Computed values

At the optB88-vdW//r2SCAN+rVV10 level, the reaction O-[C3H9Si]* + Ir(MeCp)(chd) → O-Ir(chd)* + [C3H9Si]MeCp (Ir(MeCp)(chd) = (1,3-cyclohexadiene)(methylcyclopentadienyl)iridium) at a full inhibitor layer of (dimethylamino)trimethylsilane (bound by SiMe3(NMe2) + H* → SiC3H9* + C2H7N; 0.7 per nm²) on model SiOCH: methylated a-SiO2, 2.8 Si-CH3 nm⁻², 1.4 OH nm⁻² (1.45 nm² cell) (remark: not checked against measurements; a higher saddle may lie on the way; one patch of a glass that a learned potential made; the slab may have a lower form) shows a transition-state energy relative to the separated reactants of 2.43 eV and an ETS − EIS, with the adsorbed state as initial state (IS) of 3.32 eV. At the r2SCAN+rVV10 level, the reaction O-H* + Y(MeCp)3 → O-Y(MeCp)2* + MeCpH (Y(MeCp)3 = tris(methylcyclopentadienyl)yttrium) at a full inhibitor layer of aniline (bound by aniline + OH* → C6H6N* + H2O; 4.2 per nm²), less one molecule per cell, on amorphous HfO2 with 6.7 OH per nm² (1.19 nm² cell) (remark: not checked against measurements; a surface atom is drawn up, over an unknown barrier; an unconfirmed saddle; one patch of a glass that a learned potential made) shows a transition-state energy relative to the separated reactants of 1.53 eV, an ETS − EIS, with the adsorbed state as initial state (IS) of 2.52 eV and a ΔETS = ETS(with inhibitor) − ETS(without inhibitor), best site on each surface of 2.51 eV. According to rev-vdW-DF2//r2SCAN+rVV10, the reaction CCTBA → C12H9Co2O6* + H* (by C-H scission; CCTBA = dicobalt hexacarbonyl tert-butylacetylene) at a full inhibitor layer of (dimethylamino)trimethylsilane (bound by SiMe3(NMe2) → SiC5H14N* + ½ H2; 1.9 per nm²), less one molecule per cell, on Ru(0001) (clean surface) (1.57 nm² cell) (remark: not checked against measurements; an unconfirmed saddle) has a transition-state energy relative to the separated reactants of -6.51 eV, an ETS − EIS, with the adsorbed state as initial state (IS) of 0.16 eV and a ΔETS = ETS(with inhibitor) − ETS(without inhibitor), best site on each surface of -0.40 eV. According to rev-vdW-DF2//r2SCAN+rVV10, the reaction [C5H7O2]* + Ru(cymene)(chd) → [C5H7O2]Ru(cymene)* + chd (Ru(cymene)(chd) = (1,3-cyclohexadiene)(p-cymene)ruthenium) at a full inhibitor layer of acetylacetone (enol) (bound by Hacac → C5H7O2* + ½ H2; 3.4 per nm²), less one molecule per cell, on clean TiN (100) facet (1.78 nm² cell) (remark: not checked against measurements; a higher saddle may lie on the way; from a constrained structure, not a true saddle) has a transition-state energy relative to the separated reactants of 2.45 eV. At the r2SCAN+rVV10 level, the reaction O-H* + MoO2(acac)2 → O-MoO2(acac)* + Hacac (MoO2(acac)2 = bis(acetylacetonato)dioxomolybdenum) at a full inhibitor layer of (dimethylamino)trimethylsilane (bound by SiMe3(NMe2) + H* → SiC3H9* + C2H7N; 2.7 per nm²), less one molecule per cell, on a-Al2O3 with an OH site density of 7.2 sites/nm² (1.11 nm² cell) (remark: not checked against measurements; one patch of a glass that a learned potential made; the slab has a lower form) shows a transition-state energy relative to the separated reactants of -0.62 eV, a reaction energy to the adsorbed products, relative to the separated reactants of -1.54 eV and an overall reaction energy, separated reactants to separated products of -0.77 eV. According to HSE06-D3(BJ)//r2SCAN+rVV10, the reaction O-H* + Hf(NMe2)4 → O-Hf(NMe2)3* + HNMe2 (Hf(NMe2)4 = tetrakis(dimethylamido)hafnium) at a full inhibitor layer of ethanol (bound by EtOH + OH* → C2H5O* + H2O; 5.7 per nm²), less one molecule per cell, on native oxide of Co metal (wurtzite CoO(0001) model, 5.7 bridging OH groups per nm²) (1.40 nm² cell) (remark: not checked against measurements) has a transition-state energy relative to the separated reactants of 1.00 eV, an ETS − EIS, with the adsorbed state as initial state (IS) of 1.72 eV, a reaction energy to the adsorbed products, relative to the separated reactants of 0.07 eV and an overall reaction energy, separated reactants to separated products of -0.10 eV. At the r2SCAN+rVV10 level, the reaction HfCl4 → HfCl3* + Cl* at a full inhibitor layer of phenylphosphonic acid (bound by PhPO3H2 → PC6H6O3* + ½ H2; 2.0 per nm²), less one molecule per cell, on bare W(110) (1.48 nm² cell) (remark: not checked against measurements; other bonds change too) shows a transition-state energy relative to the separated reactants of -3.62 eV, a ΔETS = ETS(with inhibitor) − ETS(without inhibitor), best site on each surface of -0.60 eV and a reaction energy to the adsorbed products, relative to the separated reactants of -3.70 eV. At the r2SCAN+rVV10 level, the reaction [C5H14NSi]* + Ru(tmm)(CO)3 → [C5H14NSi]Ru(tmm)(CO)2* + CO (Ru(tmm)(CO)3 = tricarbonyl(trimethylenemethane)ruthenium) at a full inhibitor layer of (dimethylamino)trimethylsilane (bound by SiMe3(NMe2) → SiC5H14N* + H*; 2.7 per nm²), less one molecule per cell, on clean CoSi2(111) terminated by a Si-Co-Si trilayer (1.10 nm² cell) (remark: not checked against measurements; from a constrained structure, not a true saddle) shows a transition-state energy relative to the separated reactants of 2.22 eV and an ETS − EIS, with the adsorbed state as initial state (IS) of 2.92 eV. At the rev-vdW-DF2//r2SCAN+rVV10 level, the reaction Ru(EtCp)2 → Ru(EtCp)* + EtCp* (Ru(EtCp)2 = bis(ethylcyclopentadienyl)ruthenium) at a full inhibitor layer of octylphosphonic acid (bound by OctPO3H2 → PC8H18O3* + ½ H2; 5.4 per nm²), less one molecule per cell, on bare Cu(111) (1.48 nm² cell) (remark: not checked against measurements; a surface atom is drawn up, over an unknown barrier; an inhibitor lifts off the surface, over an unknown barrier; from a constrained structure, not a true saddle; includes a rearrangement of the surface; the inhibitors move aside, over an unknown barrier; the reference layer relaxed to a lower form) shows a transition-state energy relative to the separated reactants of 4.34 eV and an ETS − EIS, with the adsorbed state as initial state (IS) of 4.76 eV. According to r2SCAN+rVV10, the reaction O-[C6H11]* + Hf(NMe2)4 → O-Hf(NMe2)3* + [C6H11]NMe2 (Hf(NMe2)4 = tetrakis(dimethylamido)hafnium) at a full inhibitor layer of 3-hexyne (bound by hexyne + H* → C6H11*; 2.7 per nm²), less one molecule per cell, on Mo native oxide, modeled as a-MoO3 with 4.1 OH/nm² (1.46 nm² cell) (remark: not checked against measurements; from a constrained structure, not a true saddle; its electronic state is in doubt; one patch of a glass that a learned potential made) has a transition-state energy relative to the separated reactants of -0.10 eV and an ETS − EIS, with the adsorbed state as initial state (IS) of 0.99 eV. According to HSE06-D3(BJ)//r2SCAN+rVV10, the reaction Mo(CO)6 → Mo(CO)5* + CO at a full inhibitor layer of octylphosphonic acid (bound by OctPO3H2 + NH2* → PC8H18O3* + NH3; 4.3 per nm²) on amorphous Si3N4 with 4.3 NH2 and 4.3 NH per nm² (1.16 nm² cell) (remark: not checked against measurements; from a constrained structure, not a true saddle; its edge-sharing tetrahedra may be unusually reactive; one patch of a glass that a learned potential made; other bonds change too; the slab has a lower form) has a transition-state energy relative to the separated reactants of 8.32 eV, an ETS − EIS, with the adsorbed state as initial state (IS) of 8.84 eV and a ΔETS = ETS(with inhibitor) − ETS(without inhibitor), best site on each surface of 7.83 eV. At the r2SCAN+rVV10 level, the reaction Ru(tmm)(CO)3 → RuC7H6O3* (in which the surface's O-H bond parts; Ru(tmm)(CO)3 = tricarbonyl(trimethylenemethane)ruthenium) at a full inhibitor layer of aniline (bound by aniline + OH* → C6H6N* + H2O; 3.3 per nm²), less one molecule per cell, on hydroxylated hexagonal La2O3(0001) slab with a surface OH concentration of 10.0 nm⁻² (1.20 nm² cell) (remark: not checked against measurements; the slab has a lower form; the surface has many forms, and lower ones may exist) shows a transition-state energy relative to the separated reactants of 0.19 eV, an ETS − EIS, with the adsorbed state as initial state (IS) of 0.99 eV and a ΔETS = ETS(with inhibitor) − ETS(without inhibitor), best site on each surface of 0.38 eV. At the optB88-vdW//r2SCAN+rVV10 level, the reaction [C4H9S]* + AlCl3 → Cl* + [C4H9S]AlCl2* at a full inhibitor layer of butanethiol (bound by BuSH → C4H9S* + ½ H2; 5.9 per nm²), less one molecule per cell, on Mo(110) (clean surface) (1.54 nm² cell) (remark: not checked against measurements; the top may be a constrained point on the way into the layer) shows a transition-state energy relative to the separated reactants of -0.13 eV. At the rev-vdW-DF2//r2SCAN+rVV10 level, the reaction HfCl4 → HfCl3* + Cl* at a full inhibitor layer of (dimethylamino)trimethylsilane (bound by SiMe3(NMe2) → SiC5H14N* + ½ H2; 1.9 per nm²), less one molecule per cell, on bare cubic TaN(100), distorted (1.54 nm² cell) (remark: not checked against measurements; its electronic state is in doubt; the ideal slab's distortion is peculiar to this cell) shows a transition-state energy relative to the separated reactants of -2.17 eV, an ETS − EIS, with the adsorbed state as initial state (IS) of 0.58 eV and a reaction energy to the adsorbed products, relative to the separated reactants of -2.76 eV.